Computed values

PbTiS3 (P4mm, no. 99) by DFT (PBEsol) → shear modulus (VRH average) 13.45 GPa, Young's modulus (Voigt–Reuss–Hill average) 35.42 GPa, single-crystal elastic constant C11 82.32 GPa, single-crystal elastic constant C12 47.17 GPa, single-crystal elastic constant C13 28.66 GPa, single-crystal elastic constant C33 22.10 GPa
AlBNAs (R3m, no. 160), (0001) biaxial strain, ε = -1% by DFT (PBEsol) → shear modulus (VRH average) 104.2 GPa, Young's modulus (Voigt–Reuss–Hill average) 257.8 GPa, single-crystal elastic constant C11 357.2 GPa, single-crystal elastic constant C12 85.00 GPa, single-crystal elastic constant C13 56.71 GPa, single-crystal elastic constant C33 361.4 GPa